Calculated properties

Q: What does r2SCAN meta-GGA give for PdVS2 (palladium vanadium sulfide) (R-3m, No. 166)?
A: The absorption of a small sphere in water (400 to 700 nm) is 21 μm²/μm³ and the absorption of a small sphere in water (700 to 1350 nm) is 7.0 μm²/μm³.

Task: estimate the r2SCAN meta-GGA result for Sc3AuC (scandium gold carbide) (P-6, No. 174).
Answer: absorption of a small sphere in water (400 to 700 nm) 19 μm²/μm³ and absorption of a small sphere in water (700 to 1350 nm) 6.1 μm²/μm³

Q: What does r2SCAN+rVV10 give for ordered SnTe0.8S0.2 (I4/mmm, No. 139)?
A: The absorption of a small sphere in water (400 to 700 nm) is 9.1 μm²/μm³ and the absorption of a small sphere in water (700 to 1350 nm) is 1.8 μm²/μm³.

Task: estimate the r2SCAN meta-GGA result for intermetallic Mg2AgAl (Amm2, No. 38).
Answer: absorption of a small sphere in water (400 to 700 nm) 8.3 μm²/μm³ and absorption of a small sphere in water (700 to 1350 nm) 2.7 μm²/μm³

Q: What does r2SCAN meta-GGA give for V3AlB4 (vanadium aluminum boride) (Pmmm, No. 47)?
A: The absorption of a small sphere in water (400 to 700 nm) is 12 μm²/μm³ and the absorption of a small sphere in water (700 to 1350 nm) is 5.3 μm²/μm³.

Task: estimate the r2SCAN meta-GGA result for NiPt2In4 (R-3m).
Answer: absorption of a small sphere in water (400 to 700 nm) 18 μm²/μm³ and absorption of a small sphere in water (700 to 1350 nm) 4.4 μm²/μm³

Q: What does r2SCAN meta-GGA give for intermetallic Y3Au5 (P-62m, No. 189)?
A: The absorption of a small sphere in water (400 to 700 nm) is 24 μm²/μm³ and the absorption of a small sphere in water (700 to 1350 nm) is 5.7 μm²/μm³.

Q: What does r2SCAN meta-GGA give for intermetallic Ca4RhGa (C2/c, No. 15)?
A: The absorption of a small sphere in water (400 to 700 nm) is 32 μm²/μm³ and the absorption of a small sphere in water (700 to 1350 nm) is 6.1 μm²/μm³.

Task: estimate the r2SCAN meta-GGA result for intermetallic La3MgCo (Pm-3m, No. 221).
Answer: absorption of a small sphere in water (400 to 700 nm) 21 μm²/μm³ and absorption of a small sphere in water (700 to 1350 nm) 6.4 μm²/μm³

Task: estimate the r2SCAN meta-GGA result for CoNi9Ge2 (cobalt nickel germanide) (P4/mmm, No. 123).
Answer: absorption of a small sphere in water (400 to 700 nm) 15 μm²/μm³ and absorption of a small sphere in water (700 to 1350 nm) 2.7 μm²/μm³

Q: What does r2SCAN meta-GGA give for NdCoSi (neodymium cobalt silicide) (P4/nmm, No. 129)?
A: The absorption of a small sphere in water (400 to 700 nm) is 16 μm²/μm³ and the absorption of a small sphere in water (700 to 1350 nm) is 6.0 μm²/μm³.

Task: estimate the r2SCAN meta-GGA result for stannite Cu2CdSnSe4.
Answer: absorption of a small sphere in water (400 to 700 nm) 8.7 μm²/μm³ and absorption of a small sphere in water (700 to 1350 nm) 4.6 μm²/μm³

Q: What does r2SCAN meta-GGA give for La2Mg4PtAu (Amm2)?
A: The absorption of a small sphere in water (400 to 700 nm) is 20 μm²/μm³ and the absorption of a small sphere in water (700 to 1350 nm) is 5.3 μm²/μm³.

Q: What does r2SCAN meta-GGA give for ordered Hf1.5Zr0.5N (P-3m1, No. 164)?
A: The absorption of a small sphere in water (400 to 700 nm) is 17 μm²/μm³ and the absorption of a small sphere in water (700 to 1350 nm) is 7.1 μm²/μm³.

Q: What does r2SCAN meta-GGA give for intermetallic Mg3WIr4 (P4/mmm, No. 123)?
A: The absorption of a small sphere in water (400 to 700 nm) is 9.7 μm²/μm³ and the absorption of a small sphere in water (700 to 1350 nm) is 4.4 μm²/μm³.

Task: estimate the r2SCAN meta-GGA result for intermetallic Ir2HfAl (I4/mmm, No. 139).
Answer: absorption of a small sphere in water (400 to 700 nm) 14 μm²/μm³ and absorption of a small sphere in water (700 to 1350 nm) 1.8 μm²/μm³